Computed values

At the GGA-PBE level, Mn2Ir4HgGe (R-3m) (+3% biaxial strain in the (0001) plane) shows a density of states within about 0.2 eV of the Fermi energy of 0.624 states/eV per atom, a spin polarization around the Fermi energy of 84.54 %, a maximum local spin moment of 3.489 Bohr magnetons, a strain energy per atom of 29.20 meV/atom and an average of the two in-plane principal stresses (tension taken as positive) of 10.03 GPa. At the PBE+D4 level, CuGaO2 (Cmmm) (started as Cmmm (form 1)) (remark: doubtful) shows a density of states within about 0.2 eV of the Fermi energy of 0.256 states/eV per atom and a spin polarization around the Fermi energy of -70.54 %. At the LDA level, rhombohedral NbSSe (R3m) (using the ReSSe cell parameters) shows a density of states within about 0.2 eV of the Fermi energy of 1.134 states/eV per atom and an avg. Fermi velocity vF of 1.839 10⁵ m/s. According to PBE+D3(BJ), hexagonal O₄TiW (P6̄m2) (using the WMoO₄ cell parameters) (remark: doubtful) has a density of states within about 0.2 eV of the Fermi energy of 0.147 states/eV per atom. At the LDA level, hexagonal InNiSn₂ (P6̄m2) (using the AuInSn₂ cell parameters) (remark: doubtful) shows a density of states within about 0.2 eV of the Fermi energy of 0.695 states/eV per atom. At the LDA level, hexagonal NbSbTe₄ (P6̄m2) shows a density of states within about 0.2 eV of the Fermi energy of 0.868 states/eV per atom. According to WC, orthorhombic NbTa (Cmmm) has a density of states within about 0.2 eV of the Fermi energy of 1.387 states/eV per atom and an avg. Fermi velocity vF of 5.438 10⁵ m/s. At the LDA level, monoclinic CoGe₄Ni₂Pd (Pm) shows a density of states within about 0.2 eV of the Fermi energy of 0.318 states/eV per atom. At the GGA-PBE level, monoclinic Bi₂Na₃ (C2/c) (uniaxial strain ∥ [100]: +2.4%, transverse dimensions constant) (remark: doubtful) shows a density of states within about 0.2 eV of the Fermi energy of 0.309 states/eV per atom. At the revPBE level, rhombohedral Cr₂Mn₄VW (R3̄m) shows a density of states within about 0.2 eV of the Fermi energy of 1.282 states/eV per atom. At the revPBE level, ε-FeSi-type nickel monosilicide shows a density of states within about 0.2 eV of the Fermi energy of 0.344 states/eV per atom. At the GGA-PBE level, monoclinic N₄Ta₃W (P2/m) shows a density of states within about 0.2 eV of the Fermi energy of 0.351 states/eV per atom. According to GGA-PBEsol, monoclinic CaGa₈Sc (C2/m) (remark: doubtful) has a density of states within about 0.2 eV of the Fermi energy of 0.408 states/eV per atom. At the GGA-PBE level, monoclinic HfSi₂Zr (P2₁/m) shows a density of states within about 0.2 eV of the Fermi energy of 0.235 states/eV per atom. According to GGA-PBE, CuPt-ordered AsGa₂Sb (uniaxial [11̄00] strain of -2%) has a density of states within about 0.2 eV of the Fermi energy of 0.030 states/eV per atom, a strain energy per atom of 2.892 meV/atom and a uniaxial stress (tension positive) of -1.664 GPa. At the vdW-DF level, rhombohedral bismuth (R3̄m) shows a density of states within about 0.2 eV of the Fermi energy of 0.111 states/eV per atom. According to GGA-PBEsol, TaVCN (P3m1) has a density of states within about 0.2 eV of the Fermi energy of 0.610 states/eV per atom and an avg. Fermi velocity vF of 3.271 10⁵ m/s. According to r²SCAN, tetragonal CuO₂Sn (P4mm) has a density of states within about 0.2 eV of the Fermi energy of 0.311 states/eV per atom and an avg. Fermi velocity vF of 4.204 10⁵ m/s. According to GGA-PBEsol, trigonal PdPtSi (P3m1) has a density of states within about 0.2 eV of the Fermi energy of 0.281 states/eV per atom. According to GGA-PBE, HfZr2NbSi4 (Pmmm) has a density of states within about 0.2 eV of the Fermi energy of 0.490 states/eV per atom. At the WC level, cubic C₄Ta₃V (Pm3̄m) (using the Hf₃VC₄ cell parameters) shows a density of states within about 0.2 eV of the Fermi energy of 0.483 states/eV per atom. According to GGA-PBE, tetragonal Al₂CoNi (P4/mmm) has a density of states within about 0.2 eV of the Fermi energy of 0.573 states/eV per atom. According to revPBE, monoclinic AgCdIrSn (P2₁) (+1.6% biaxial strain parallel to (100), zero out-of-plane strain) has a density of states within about 0.2 eV of the Fermi energy of 0.249 states/eV per atom. At the LAK level, cubic GdRu₂ (Fd3̄m) ((001) in-plane biaxial strain of +2.4%) (remark: doubtful) shows a density of states within about 0.2 eV of the Fermi energy of 0.703 states/eV per atom, a spin polarization around the Fermi energy of 33.34 % and a maximum local spin moment of 6.938 Bohr magnetons.